DFT results

At the r²SCAN shifted to the HSE06 gap level, rhombohedral Li8PuS6 (space group #148) shows a calculated absorption edge offset above E_g of 0.11 eV, an optical absorption edge at 10 μm⁻¹ (direct transitions only) of 3.03 eV, an α_dir(589 nm) of 0.00 per μm and a theoretical maximum power conversion efficiency of a 0.5 μm thick solar cell from direct absorption of 16.1 %.